Computed values

Compound  Space group  System  Method  Remark  Result
initially clean bixbyite In₂O₃(111) with 10.1 O atoms per nm² each replaced by 2 F  -  reaction O(surface) + 2 HF(g) → 2 F(surface) + H2O(g), 1.78 nm² cell  HSE06//r2SCAN+rVV10  not checked against measurements; a rebuilt layer, which a real surface needn't reach  mean ΔE_rxn from zero up to this coverage -1.20 eV; average ΔE of reaction over the coverage range from 6.8 per nm² to the present coverage -0.85 eV
the aqueous equilibrium [Ru(C2H8N2)(H2O)4]³⁺ + C2H8N2 ⇌ [Ru(C2H8N2)2(H2O)2]³⁺ + 2 H2O  -  ligand, in any protonation state: ethylenediamine  PBE0-D3(BJ)/SMD//B3LYP-D4 with no outer waters  the same calculation in ωB97M-V/SMD missed its lab check; the method's mean absolute error on like measurements is 8.8 log units  log10 of the stability constant at 25 °C 25.1
layered hexagonal (held flat) AlN with Sc on 33.3% of the cation sites  -  clamped to the wurtzite phase's (0001) plane at -3% biaxial strain, one quasi-random Al32Sc16N48 cell  HSE06 on r2SCAN+rVV10 geometries  not checked against measurements  energy above the wurtzite film 462.4 meV per formula unit
amorphous HfO2 with 6.7 OH per nm², then modified (OH replaced by F: 0.8 per nm²)  -  recoil ejection of HfF from the surface, kick along the outward normal to the group HfF as a whole, which has 6 Hf-O bonds to the surface and whose Hf lies 1.67 Å below the highest atom, 1.19 nm² cell at 0 K, one trajectory after a recoil of 15.4 eV  r2SCAN molecular dynamics  may be off, as the trajectory didn't conserve energy well; the fragment may still share charge with the slab where its flight was stopped; a learned potential made the glass  magnetisation integrated within the HfF group's atomic spheres at t = 13.3 fs 0.00 μ_B; magnetisation integrated within the HfF group's atomic spheres at t = 28.3 fs 0.00 μ_B; magnetisation integrated within the HfF group's atomic spheres at t = 44.8 fs 0.00 μ_B; magnetisation integrated within the HfF group's atomic spheres at t = 64.3 fs 0.00 μ_B; magnetisation integrated within the HfF group's atomic spheres at t = 82.3 fs 0.00 μ_B; magnetisation integrated within the HfF group's atomic spheres at t = 107.8 fs 0.00 μ_B
the reaction MoO(OH)Br2* + H* → MoOBr2* + H2O* on Si-terminated tetragonal MoSi2(112)  -  -  harmonic transition-state theory on r2SCAN+rVV10//rev-vdW-DF2  the same calculation in rev-vdW-DF2 missed its lab check on barriers; the surface itself rearranges; only an estimate, as no saddle converged; further bonds break past the saddle  log₁₀(k1/s⁻¹), forward step, per site with θ = 1 for each adsorbed reactant, T = 200 °C 3.7; log₁₀(k1/s⁻¹), forward step, per site with θ = 1 for each adsorbed reactant, T = 300 °C 5.5; log₁₀(k1/s⁻¹), forward step, per site with θ = 1 for each adsorbed reactant, T = 400 °C 6.7; log10(k_rev/s⁻¹) at 300 °C, per site at unit coverages 11.3
COS on H-covered Ru(0001) (θ_H = 1 ML, fcc hollows)  -  coverage 0.99 per nm², intact  r2SCAN+rVV10  partly dissociated, with a bond stretched by over 18%; at best metastable, as a reacted form is lower in r2SCAN+rVV10  deformation energy of the surface 1.35 eV; deformation energy of the adsorbate 2.61 eV; adsorbate-slab interaction energy, excluding deformation energies -4.24 eV; change in nonlocal dispersion energy on adsorption -0.35 eV; ZPE change on adsorption 0.01 eV; highest-frequency harmonic mode of the adsorbate 1786 cm^-1
gaseous WH5⁺  -  triplet, rearranged, cation of: tungsten pentahydride  PBE0-D3(BJ)//ωB97X-D3(BJ)  -  electronic energy of the singlet state with respect to the triplet state 0.25 eV
non-crystalline In–Ga–Zn oxide with [In]:[Ga]:[Zn] = 3:1:1  -  H atom (of a hydroxyl; nearest O at 0.981 and 1.73 Å; its O has In at 2.23 Å (which has 6 O), In at 2.31 Å (6 O), In at 2.32 Å (7 O)) at interstitial H (charge -1; as a hydroxyl; nearest metals In at 2.5 Å, In at 2.6 Å, In at 2.7 Å, Zn at 2.8 Å and In at 2.8 Å)  DFT (r2SCAN)  such values missed their lab check, which had only other elements; a learned potential made the glass; metals trap two of the electrons, and in HSE06 such forms are almost never as stable as charge +1; includes a lasting rearrangement of the glass  C_Q(²H) 0.240 MHz; electric field gradient asymmetry parameter 0.01
amorphous SiO₂ with 4.1 OH/nm²  -  reaction O-H* + Mo(NtBu)2(NMe2)2 → O-Mo(NtBu)2(NMe2)* + HNMe2 (Mo(NtBu)2(NMe2)2 = bis(tert-butylimido)bis(dimethylamido)molybdenum) at a full inhibitor layer of acetic acid (bound by AcOH + OH* → C2H3O2* + H2O; 3.4 per nm²), less one molecule per cell,, 1.45 nm² cell  r2SCAN+rVV10  an unconfirmed saddle; one patch of a glass that a learned potential made; the slab has a lower form  reacting H-N distance at the transition state 1.24 Å; reacting Mo-O distance at the transition state 3.43 Å; reacting O-H distance at the transition state 1.24 Å; reacting Mo-N distance at the transition state 2.08 Å
bare alpha-Al₂O₃ (0001)  -  surface Al atom (bonded to 3 O, and to N of the adsorbate; 0.6 Å above the adsorbate-free surface's top heavy atom; one of 2 alike) beside reacted SiMe2(NMe2)2 (split into C4H12NSi (on Al and O) and C2H6N (on Al)), coverage 0.73 per nm²  r2SCAN+rVV10  other products may be lower  d_min(Al–O) 1.72 Å; max. Al-O bond distance 1.91 Å; distance from surface Al to the bonded N atom of the adsorbate 1.82 Å
gas-phase electron-impact dissociative ionization e + TeOCl → TeCl⁺ + O + 2e  -  -  ωB97M-V//ωB97X-D3(BJ)  not checked against measurements  thermochemical reaction threshold ΔE(0 K) 12.35 eV
Si–O bond cleavage in Si(OH)₃-OZr(OH)₃ (zirconium silicate cluster model) by HF with H₃O⁺ in aqueous solution  -  3 further explicit waters, etchant at 1 mol/L, its parts already together, associative path  ωB97M-V/C-PCM//B3LYP-D4  this method missed its lab check; includes the metal's uptake of water; the metal may hold too few waters; forms with a further bridge, which can be much lower, were left out  ΔG of the product complex vs. separated reactants (25 °C) -95.0 kJ mol⁻¹
a single Zr adatom on bare Si(100), with buckled dimers (p(2×2))  -  -  r2SCAN+rVV10  this method missed its lab check on barriers; may depend on the cell and k-mesh  adatom migration barrier for hopping in the most favourable direction 1.854 eV
one added water molecule (whole or as two hydroxyls) in amorphous Ga-Zn oxide (Ga:Zn = 1:5)  -  at a site beside a void where it rests at charge 0 as two hydroxyls, with O bonded to Zn at 2.01 Å, Zn at 2.05 Å, Zn at 2.09 Å, and O bonded to Ga at 1.94 Å, Zn at 2.07 Å, Zn at 2.12 Å, Fermi level at the conduction band minimum, against water vapour  DFT (r2SCAN)  a learned potential made the glass; not checked against measurements, and a related check on crystals missed; without dispersion; one site in one model; includes a lasting rearrangement of the glass  formation energy of the defect in the 0 charge state -1.38 eV
hydroxylated monoclinic ZrO₂(1̄11) with 4.5 bridging OH nm⁻²  -  reaction O-H* + Hf(NMe2)4 → O-Hf(NMe2)3* + HNMe2 (Hf(NMe2)4 = tetrakis(dimethylamido)hafnium) at a full inhibitor layer of bis(dimethylamino)dimethylsilane (bound by SiMe2(NMe2)2 + H* → SiC4H12N* + C2H7N; 2.3 per nm²), 1.33 nm² cell, gas at 10 Pa  transition-state theory on r2SCAN+rVV10  not checked against measurements; from a constrained structure, not a true saddle; the reference layer relaxed to a lower form; with estimated vibrations  log10 A (s⁻¹), reaction from the adsorbed state, 250 °C 7.1; log10 of the first-order rate constant for reaction of the adsorbed species, in s⁻¹, at 250 °C -43.0
Pd  Fm3̄m  cadmium as a solute on the (111) face, unreconstructed, with the A step (close-packed, with a square microfacet), on the vicinal (557) surface with terraces 13.4 Å wide, one Cd per 8.2 Å of step, with Cd in place of a top-layer Pd atom in the terrace's middle  DFT (PBEsol)  converged only to about 0.04 eV  work function change relative to the clean surface -0.06 eV
monoclinic (P21/c) HfO2 with Sn on 3.12% of the cation sites and uncompensated vacancies on 1.56% of the O sites  -  stress-free, one quasi-random Hf31SnO63 cell  HSE06 on r2SCAN+rVV10 geometries  not checked against measurements  total energy difference with respect to the polar Pca2_1 polymorph -54.1 meV per formula unit
cyclo[CH(SiI)CHCHCHCH]* ⟶ (Cp)* + SiI* on NiSi₂(111) with Si termination  -  -  harmonic transition-state theory on optB88-vdW//rev-vdW-DF2  the same calculation in rev-vdW-DF2 missed its lab check on barriers  log10 k_fwd (s⁻¹) at 200 °C 9.3; log10 k_fwd (s⁻¹) at 300 °C 10.1; log10 k_fwd (s⁻¹) at 400 °C 10.7; log10(k_rev/s⁻¹) at 300 °C, per site at unit coverages 9.7
transition state of the gas-phase oxygen transfer MoO2F2 + CO → MoOF2 + CO2  -  triplet path  ωB97X-D3(BJ)  -  absolute frequency of the imaginary mode 373 cm^-1; r_Mo–C (extra reactant–reactant bond) 2.33 Å; order of the additional molybdenum-carbon bond between the two reacting species from Mayer analysis 0.28; Hirshfeld charge of the first reactant fragment -0.19 e; fragment spin population of reactant 1 1.76
single hydrogen atom at an oxygen vacancy site in amorphous In-Ga-Zn oxide, cation ratio In:Ga:Zn = 1:1:4  -  charge -1, with H bonded to Zn at 1.65 Å, Zn at 1.77 Å, and 2.55 Å from the nearest O  DFT (r2SCAN)  a learned potential made the glass; this method's wavenumbers just missed their lab check  highest harmonic vibrational frequency of H 1512 cm^-1; Bader charge on H -0.44 e
*C₂H₄ → *CH₂CH + *H on C54-TiSi₂(111) (Si-terminated)  -  -  harmonic transition-state theory on r2SCAN+rVV10//rev-vdW-DF2  the same calculation in rev-vdW-DF2 missed its lab check on barriers  log10 k_fwd (s⁻¹) at 200 °C 5.9; log10 k_fwd (s⁻¹) at 300 °C 7.2; log10 k_fwd (s⁻¹) at 400 °C 8.0; log10(k_rev/s⁻¹) at 300 °C, per site at unit coverages 6.5; log10 of the reaction probability per gas-surface collision at 300 °C -1.5
the reaction IrCl3* + SiI3* → IrCl2* + SiClI3* on Si-terminated IrSi(011) (axes b < a < c)  -  -  rev-vdW-DF2  this method missed its lab check; a bond is so stretched that an adsorbate may be little more than its pieces; a lower path, on which other bonds change too, may exist; the barrier may be far too high, as the path may not begin at the reactant's lowest pose; further bonds break past the saddle  Ea relative to separately adsorbed reactants 1.15 eV
Be₂Zr  P6/mmm  -  DFT (r2SCAN)  not checked against measurements; the lattice has imaginary phonons at 295 K in one or more functionals  total Fermi surface area, summed over both spins 31.4 Å⁻²; average carrier speed at the Fermi level 4.87 ×10⁵ m/s; N(EF) 0.558 states/(eV atom)
Al–ligand bond scission on Al-terminated Al₃Ta(110) (Al(N(CH₃)₂)(C₂H₅)₂* → Al(C₂H₅)₂* + N(CH₃)₂*)  -  -  optB88-vdW//rev-vdW-DF2  this method puts whole depositions too far uphill  reaction energy for separately adsorbed reactants and products 0.37 eV
the gas-phase dissociative electron attachment e⁻ + SbCl2(SMe) → SbCl(SMe) + Cl⁻  -  -  CCSD(T)//ωB97X-D3(BJ)  not checked against measurements  thermochemical reaction threshold ΔE(0 K) -0.14 eV
GaN  P6₃mc  interstitial copper at a prismatic stacking fault lying in the (112̄0) plane, with a shift of 1/2[1-101], charge +1  DFT (r2SCAN)  -  copper Bader net charge at the most energetically favourable site within the fault 0.46 e; distance between copper and its closest atom at the energetically most favorable site in the fault 1.93 Å; net atomic charge of Cu from Bader analysis, far from the fault 0.46 e; shortest interatomic distance to Cu at a site far from the fault 1.991 Å
HfZrO4  Pc  F on O's site next to interstitial H, polar orthorhombic phase, Hf and Zr in alternate (001) planes, charge -2, on the O site with 2 Zr at 2.04 to 2.16 Å and 1 Hf at 2.13 Å, atom: O with 2 Hf at 2.05 to 2.14 Å and 2 Zr at 2.06 to 2.88 Å, 2.7 Å from the defect  DFT (r2SCAN)  -  net Bader charge on O in the ground state -1.30 e; O Bader charge variation ΔQ with respect to the perfect lattice 0.04 e
rutile TiO2 with 4 interstitial H and 1 Ti vacancy in 16 formula units  -  lowest arrangement found, stress-free, space group Cm, the ideal rutile cell's axes a ≤ b, single domain at 0 K and fixed strain  DFT (PBEsol)  the same calculation in r2SCAN+rVV10 missed its lab check; a very soft mode makes the permittivity uncertain along one axis; functionals disagree over twofold along one direction; functionals disagree on whether it's polar; the cell is polar, so this may be a frozen ferroelectric's response; undoped rutile TiO2 comes out much too soft  mean zero-frequency dielectric permittivity ε(0) 469; εa(0) 176; εb(0) 176; static dielectric tensor component εcc 1060
Ge  Fd-3m  interstitial Ge at the 90° Shockley partial, Burgers vector 1/6⟨112⟩, line along ⟨110⟩, glide plane (111), core structure: glide set, with the double-period reconstruction, one defect per 16.1 Å of line  DFT (r2SCAN)  not checked against measurements  Fermi level above the bulk VBM at which the defect at the core changes between charge states 0 and -1 0.21 eV; (+2/0) transition level above the bulk valence band maximum for the defect in bulk material 0.17 eV
solid C3H6Cl6Ge3 (SMILES [Cl][Ge]1([Cl])[CH2][Ge]([Cl])([Cl])[CH2][Ge]([Cl])([Cl])[CH2]1)  -  molecular crystal, space group P-1, 2 formula units per primitive cell, hypothetical packing copied from the Si analogue  rev-vdW-DF2  -  average germanium–chlorine bond length 2.172 Å; average germanium–carbon bond length 1.954 Å; shortest non-bonded Cl...H distance between molecules 2.81 Å; min. intermol. Cl-Cl dist. 3.49 Å; shortest non-bonded Ge...Cl distance between molecules 4.10 Å
gaseous Rh(SiH3)(CO)4  -  name: tetracarbonyl(silyl)rhodium  ωB97M-V//ωB97X-D3(BJ)  -  C(2p) character of the attached electron's orbital at the anion's equilibrium geometry 39 %; O(2p) character of the attached electron's orbital at the anion's equilibrium geometry 21 %; Rh(4d) character of the attached electron's orbital at the anion's equilibrium geometry 13 %; Si(3p) character of the attached electron's orbital at the anion's equilibrium geometry 12 %; C(2s) character of the attached electron's orbital at the anion's equilibrium geometry 7 %; excess-electron MO fraction outside the free atoms' occupied AO shells (optimized anion) 4 %
the gas-phase dissociative ionization e⁻ + TaCl4(NHtBu) → TaCl4⁺ + NHtBu + 2 e⁻  -  -  PBE0-D3(BJ)//ωB97X-D3(BJ)  not checked against measurements  thermochemical reaction threshold ΔE(0 K) 10.53 eV